DFT results

- hexagonal SiC (space group P6_3mc), Cu_Si at the Si core of the basal-plane 90° Shockley partial dislocation, 4H polytype, Burgers vector 1/3⟨1-100⟩, line along ⟨11-20⟩, glide plane (0001), core structure: glide set, with the single-period reconstruction, one defect per 12.3 Å of line: r²SCAN (remark: this method missed its lab check in Si) defect–dislocation interaction energy at defect charge q = -1, with attraction counted as positive 2.79 eV, defect–dislocation interaction energy at defect charge q = +1, with attraction counted as positive 3.77 eV, defect–dislocation interaction energy at defect charge q = 0, with attraction counted as positive 2.92 eV